Computed values

lithium manganese arsenide Li2Mn5As4 in I-42m by r²SCAN+rVV10 → formation energy -0.56 eV/atom